DFT results

the aqueous cleavage of the Si-Si bond of SiH2(OH)-SiH(SiH3)2 (a cluster model of silicon) by OH⁻, 3 further explicit waters, etchant at 1 mol/L, direct path with no adduct | PBE0-D3(BJ)/SMD//B3LYP-D4 (remark: this method missed its lab check; the change with temperature is unreliable) | log10 of the Eyring rate per bond in s⁻¹ (80 °C, 1 mol/L of etchant) 2.0
amorphous SiO2 with a surface OH concentration of 4.1 per nm², reaction O-H* + (O)2Hf(NEtMe)2* → (O)3Hf(NEtMe)* + HNEtMe (later ligand exchange; following O-H* + Hf(NEtMe)4 → O-Hf(NEtMe)3* + HNEtMe and then O-H* + O-Hf(NEtMe)3* → (O)2Hf(NEtMe)2* + HNEtMe; the grafted Hf is bonded to two O of the surface), 1.45 nm² cell | r2SCAN+rVV10 (remark: may be largely strain; one patch of a glass that a learned potential made) | length of the new Hf-O bond in the product 1.98 Å
zinc-blende GaAs [F-43m], interstitial H atom (H_{i}), charge -1, atom: As with 4 Ga at 2.44 to 2.91 Å, 4.6 Å from the defect | r2SCAN ΔSCF (remark: such values missed their lab check; one k-point can split like atoms by about 0.3 eV) | core-level As 3d binding-energy shift (relative to the perfect crystal) -0.68 eV | initial-state part of the As 3d shift (relative to the perfect crystal) -0.64 eV | final-state (screening) part of the As 3d shift (relative to the perfect crystal) -0.04 eV
ordinary Si–O bond in the vicinity of the interface of amorphous SiO2 on amorphous InGaZnO4, 0.1 Å into the amorphous InGaZnO4 from interface 2, total charge 0, reaction: Si-O + H2O → Si-OH + H-O | r2SCAN (remark: one path at one site in one model; not checked against measurements) | energy of the initial state relative to the neutral site alone and H2O in the gas 0.21 eV | energy of the transition state relative to the neutral site alone and H2O in the gas 1.76 eV
amorphous In-Ga-Zn oxide (In:Ga:Zn = 5:1:6), O atom (bonded to 4 Zn; 2.38 Å from the defect) at interstitial H (charge +1; as a hydroxyl; nearest metals Zn at 2.6 Å, Zn at 2.6 Å, In at 2.6 Å, Zn at 2.8 Å and Zn at 2.8 Å) | r2SCAN (remark: not checked against measurements; a learned potential made the glass; includes a lasting rearrangement of the glass; without the cell's charged background, about 0.2 eV higher per unit of positive charge; with the core hole its sign may differ) | initial-state O 1s binding-energy shift (relative to its element's mean in the defect-free film) -0.02 eV | initial-state O 1s binding-energy shift (relative to the same atom without the defect) 0.46 eV
HCl-dosed m-ZrO2(-111), initially clean, at an uptake of 5.3 HCl nm⁻², removal of one surface atom as H2O(g), 1.33 nm² cell | RPBE//r2SCAN+rVV10 (remark: not checked against measurements; a rebuilt layer, which a real surface needn't reach; an upper bound) | removal energy (at the easiest site found, with any ligands taken from the surface) 0.83 eV
gaseous Mo(CO)2(N2), name: dicarbonyl(dinitrogen)molybdenum | ωB97M-V//ωB97X-D3(BJ) (remark: not checked against measurements) | vertical electron affinity 0.93 eV | adiabatic electron affinity 0.96 eV | anion vertical detachment energy 1.01 eV
BN [F-43m], As dopant on a B site (As_{B}), charge +1, 1 unpaired electron, no free-carrier scattering, 1e20 defects/cm³ | r2SCAN + T-matrix and Boltzmann transport (remark: this method missed its lab check on dopants that give free carriers; leaves out scattering by the defect's spin or reorientation) | mean phonon-defect scattering rate from the mass change alone (3 THz) 0.75 ns⁻¹ | mean phonon-defect scattering rate from the mass change alone (4 THz) 3.1 ns⁻¹ | mean phonon-defect scattering rate from the mass change alone (6 THz) 41 ns⁻¹ | mean phonon-defect scattering rate from the mass change alone (8 THz) 500 ns⁻¹ | mean phonon-defect scattering rate from the mass change alone (12 THz) 100 ns⁻¹ | mean phonon-defect scattering rate from the mass change alone (16 THz) 63 ns⁻¹
first transition state in the aqueous cleavage of the Si-O bond of SiF3-OSiH3 (a cluster model of SiO2) by two HF, 3 further explicit waters, etchant at 1 mol/L, its parts already together, associative path; at this point: Si-F forms and H transfer | ωB97M-V/SMD//B3LYP-D4 | Si-O Wiberg bond order (bond to the leaving group) 0.80 | intrinsic atomic orbital charge on the central Si 2.12 e | intrinsic atomic orbital charge on the leaving O -1.02 e | Si-F Wiberg bond order (forming bond) 0.08
HfZrO4 [Pc], interstitial H next to interstitial H, polar orthorhombic phase, Hf and Zr in alternate (001) planes, charge -1, spin 1/2, about C1 symmetry, nucleus: Zr with 7 O at 2.06 to 2.33 Å and 1 H at 2.22 Å, 3.71 Å from the atom with the most spin | HSE06 (remark: hardly checked against measurements for such a metal; this charge is never the stable one; much of the isotropic part may be the PAW potential's error; the isotropic part is numerically unsure by about 3 MHz; the orbital term is left out, and may be large; the isotropic part lacks core polarization) | isotropic ⁹¹Zr hyperfine coupling a 12.3 MHz
SiO2 on 4H-SiC(11-20), interstitial C (charge 0; 4.7 Å into the amorphous SiO2 from the interface; nearest its centre are C at 0.0 Å, O at 1.2 Å and Si at 1.9 Å) in a stack | PBEsol on HSE06 geometries (remark: atoms' shifts narrowly missed their lab check; one small model of the interface) | initial-state O 1s binding-energy shift caused by the defect (mean over 3 atoms 2.9 Å from the defect's centre, the higher in value of 2 sorts there) 0.15 eV | initial-state O 1s binding-energy shift caused by the defect (mean over 2 atoms 3.0 Å from the defect's centre) 0.17 eV | initial-state Si 2p binding-energy shift caused by the defect (mean over 2 atoms 3.3 Å from the defect's centre) 0.04 eV | initial-state Si 2p binding-energy shift caused by the defect (one atom 3.6 Å from the defect's centre) 0.10 eV | initial-state O 1s binding-energy shift caused by the defect (one atom 4.1 Å from the defect's centre) -0.12 eV | initial-state Si 2p binding-energy shift caused by the defect (one atom 4.1 Å from the defect's centre) 0.04 eV
Si nitride Si-N scission by HF (Si(NH2)3-NHSi(NH2)3 cluster, aqueous phase), 3 further explicit waters, etchant at 1 mol/L, associative path | r2SCAN-D4/SMD//B3LYP-D4 (remark: this method missed its lab check) | Gibbs energy of the reactant complex relative to the separated reactants (25 °C) -22.6 kJ/mol | Gibbs energy of the first transition state relative to the separated reactants (Si-F forms, 25 °C) 10.9 kJ/mol | Gibbs energy of the first intermediate relative to the separated reactants (adduct, 25 °C) -54.4 kJ/mol | Gibbs energy of the second intermediate relative to the separated reactants (adduct, 25 °C) -18.0 kJ/mol | Gibbs energy of the third transition state relative to the separated reactants (H transfer, 25 °C) -8.1 kJ/mol | Gibbs energy of the third intermediate relative to the separated reactants (adduct, 25 °C) -30.1 kJ/mol
hydrogen-passivated Si(110) surface with one H per outermost Si atom, surface Si atom (bonded to 3 Si, and to Si of the adsorbate; 0.2 Å above the adsorbate-free surface's top heavy atom) beside the adsorbed product of the step Si-H* + SiMe3(NMe2) → Si-SiMe3* + HNMe2, coverage 0.80 per nm² | r2SCAN+rVV10 (remark: the product may have lower forms) | shortest bond length Si-Si 2.35 Å | longest bond length Si-Si 2.39 Å | bond length Si-Si (to the adsorbate) 2.40 Å
amorphous In-Ga-Zn-O (In:Ga:Zn = 1:3:2), O atom (bonded to 1 In, 1 Ga and 1 Zn; 3.77 Å from the defect) at an O vacancy (charge 0; the missing O was bonded to 2 In, 1 Ga and 1 Zn; nearest metals In at 1.8 Å, In at 1.9 Å, Ga at 2.2 Å, Zn at 2.5 Å and Ga at 3.6 Å) | r2SCAN (remark: not checked against measurements; a learned potential made the glass; with the core hole its sign may differ) | initial-state O 1s binding-energy shift (relative to its element's mean in the defect-free film) -0.37 eV | initial-state O 1s binding-energy shift (relative to the same atom without the defect) -0.23 eV
clean Si(001)-2×1, strained by +3.0% in its plane, reaction As (adatom) + Si (top layer) → As (top layer) + Si (adatom) (an adatom's exchange into the top layer), 2.51 nm² cell | transition-state theory on r2SCAN+rVV10 (remark: not checked against measurements; a bare dimer is flat rather than buckled in some state; a structure isn't fully relaxed; its electronic state is in doubt; on this stretched face a flat dimer may be lower) | log10 of the rate constant of crossing the barrier in s⁻¹ (400 °C) 4.5 | log10 of the rate constant of crossing the barrier in s⁻¹ (600 °C) 6.5 | log10 of the rate constant of crossing the barrier in s⁻¹ (800 °C) 7.7 | log10 of the rate constant of crossing the barrier in s⁻¹ (1000 °C) 8.6
TiN [Fm-3m], cleavage fracture on (311) planes, cut between atomic planes 0.64 Å apart, with N outermost on one side and Ti on the other | RPBE on rescaled r2SCAN geometries (remark: not checked against measurements) | relaxed work of separation (both faces together, in the 1×1 cell) 4.24 J/m² | rigid work of separation (both faces together, unrelaxed) 5.70 J/m² | peak traction (in rigid separation, estimated at r2SCAN's peak opening) 38.2 GPa
OH-terminated amorphous HfO2 (6.7 OH nm⁻²), inhibitor layer of CF3COOH (bound by CF3COOH + OH* → C2O2F3* + H2O), 1.19 nm² cell | ωB97M-V//r2SCAN+rVV10 (remark: r2SCAN+rVV10 missed its lab check on layers' densities and losses; one patch of a glass that a learned potential made) | reaction energy per added molecule (from 0 to 0.8 per nm²) -0.93 eV | reaction energy per added molecule (from 0.8 to 1.7 per nm²) -1.04 eV | reaction energy per added molecule (from 1.7 to 2.5 per nm²) -0.72 eV | reaction energy per added molecule (from 2.5 to 3.3 per nm²) -0.57 eV | reaction energy per added molecule (from 3.3 to 4.2 per nm²) -0.19 eV | reaction energy per added molecule (from 4.2 to 5 per nm²) 0.19 eV
model native oxide of Mo: a-MoO3, 4.1 OH nm⁻², reaction BuSH → SBu* + H* (by S-H scission; BuSH = butanethiol), 1.46 nm² cell, gas at 10 Pa | transition-state theory on rev-vdW-DF2//r2SCAN+rVV10 (remark: this method missed its lab check on sticking probabilities; an upper limit; from a constrained structure, not a true saddle; one patch of a glass that a learned potential made; with estimated vibrations) | log10 of the rate constant of the reaction from the adsorbed state in s⁻¹ (250 °C) 1.4
SiO2 on diamond(111), mean line of the regular C atoms inside the diamond in a stack | HSE06 ΔSCF (remark: one small model of the interface) | core-level C 1s binding energy (from the valence band maximum of diamond, calibrated to one measured line) 284.44 eV
clean W(110) surface, reaction HfCp(NMe2)3 → C11H22HfN3* + H* (by C-H scission; HfCp(NMe2)3 = (cyclopentadienyl)tris(dimethylamido)hafnium) at a full inhibitor layer of 2,2,6,6-tetramethyl-3,5-heptanedione (enol) (bound by Hthd → C11H19O2* + ½ H2; 1.3 per nm²), less one molecule per cell,, 1.48 nm² cell | r2SCAN+rVV10 | reacting C-H distance at the transition state 1.48 Å | reacting H-W distance at the transition state 1.82 Å | reacting C-W distance at the transition state 2.43 Å
N at the coincidence interface of Ru(0001) with N-terminated WC-type TaN(0001), one solute atom per 1.01 nm², matched at 16:13 surface cells, rotated by 13.9°, TaN strained by 2.2% and 2.2% | r2SCAN (remark: not checked against measurements; an idealized interface, with no sites tried inside the TaN; the fracture surfaces are metastable) | free-surface segregation energy from an interstitial site in bulk Ru (negative if bound) (solute on the TaN fracture surface) -0.78 eV
the reaction cyclo[C(C(C)(CH2))CCC(CH2)CHCH]* → cyclo[C(CH2)CCCCHCH]* + CH2CC* on Ru(10-15) | harmonic transition-state theory on r2SCAN+rVV10//rev-vdW-DF2 (remark: the same calculation in rev-vdW-DF2 missed its lab check on barriers) | log10 of the forward rate constant in s⁻¹ (200 °C) -2.9 | log10 of the forward rate constant in s⁻¹ (300 °C) 0.0 | log10 of the forward rate constant in s⁻¹ (400 °C) 2.0 | log10 of the backward rate constant in s⁻¹ (300 °C, per site at unit coverages) 3.3
amorphous In-Ga oxide (In:Ga = 1:1), In atom (neighbours O at 2.09, 2.21, 2.25, 2.33 and 2.35 Å; nearest metal Ga at 3.15 Å; 2.07 Å from the defect) with the most spin in its sphere at an O vacancy (charge +1; the missing O was bonded to 3 In; nearest metals In at 2.0 Å, In at 2.1 Å, In at 2.5 Å, Ga at 3.4 Å and In at 3.4 Å) | r2SCAN (remark: not checked against measurements; a learned potential made the glass; this method's Ga and In couplings were 30 to 70% too small in two measured radicals; the isotropic part lacks core polarization; this form is never the stable one in HSE06) | isotropic ¹¹⁵In hyperfine coupling 3961 MHz | principal ¹¹⁵In hyperfine value (smallest in size) 3875 MHz | principal ¹¹⁵In hyperfine value (middle in size) 3877 MHz | principal ¹¹⁵In hyperfine value (largest in size) 4130 MHz
inward diffusion of N at the stepped Ir(211) surface, 1.4 N atoms/nm², from its most stable site on the surface to that up to 2.15 Å deep | r2SCAN+rVV10 + harmonic transition-state theory on rescaled rev-vdW-DF2 geometries and vibrations | log10 of the rate constant in s⁻¹ (200 °C) -13.9 | log10 of the rate constant in s⁻¹ (300 °C) -9.3 | log10 of the rate constant in s⁻¹ (400 °C) -6.0
gaseous La(iPrCp)3, name: tris(isopropylcyclopentadienyl)lanthanum | ωB97X-D3(BJ) | shortest La-C distance (center to ligand) 2.785 Å | longest La-C distance (center to ligand) 2.850 Å | smallest iPrCp-La-iPrCp angle 119 degrees | largest iPrCp-La-iPrCp angle 120 degrees
gas-phase dissociative electron attachment e⁻ + NHtBu → (CH3)2CNH + CH3⁻, parent molecule: tert-butylaminyl radical | CCSD(T)//ωB97X-D3(BJ) (remark: not checked against measurements) | thermochemical threshold energy at 0 K 0.53 eV
Cl substituting for Si at the coincidence interface of tetragonal WSi2(110) with Ti-terminated TiN(111), one solute atom per 0.71 nm², matched at 4:9 surface cells, rotated by 0.2°, TiN strained by 1.2% and 0.4% | PBEsol (remark: the same calculation in r2SCAN missed its lab check; an idealized interface, with no sites tried inside the TiN; the conductor would break within itself first) | Rice-Wang change in the work of separation per solute atom (negative if embrittling) (solute on the WSi2 fracture surface) -3.03 eV
N interstitial at a (011) twin boundary in C54-phase TiSi2, 3.53 solute atoms per nm², with a the shortest axis and c the longest | LAK + Landauer transport (remark: the same calculation in r2SCAN missed its lab check on pure metals' clean boundaries) | specific resistance added to the clean boundary's 0.811 fΩ m² | specific resistance 1.62 fΩ m² | mean electron reflection probability 50.0 % | Landauer conductance per area 0.3082 ×10¹⁵ S/m²
bare beta-Si3N4 (0001), band of the twist of CH2 bonded to C and N (the lower in wavenumber of 2 such; one mode per cell) at the reacting site after the step Hf(NEtMe)4 → Hf(NEtMe)3* + NEtMe*, 1.5 nm² cell | r2SCAN+rVV10 (remark: the product may have lower forms) | share of the named motion in the band 69 %
amorphous In-Zn-O with In:Zn = 1:3, O atom (neighbours Zn at 1.89 Å (which has 4 O), Zn at 1.90 Å (4 O), Zn at 1.93 Å (4 O)), defect-free, quenched sample 3 | HSE06 ΔSCF on r2SCAN geometries (remark: not checked against measurements; a learned potential made the glass) | core-level O 1s binding-energy shift (relative to its element's mean in the defect-free film) -0.43 eV
amorphous In-Zn-O with In:Zn = 1:1, O atom (neighbours Zn at 1.93 Å (which has 5 O), In at 2.12 Å (6 O), In at 2.15 Å (6 O), In at 2.27 Å (6 O)), defect-free, quenched sample 3 | r2SCAN (remark: not checked against measurements; a learned potential made the glass) | initial-state O 1s binding-energy shift (relative to its element's mean in the defect-free film) -0.18 eV
anatase TiO2(001) without adsorbates, etch step CH3F(g) → CH3 (on 1 O) + F (on 1 Ti) (CH3F breaking its C-F bond), 1.28 nm² cell | RPBE//r2SCAN+rVV10 (remark: not checked against measurements) | adsorption energy before reaction (negative if bound) -0.21 eV | reaction energy (from the separated reactants to the product) -1.95 eV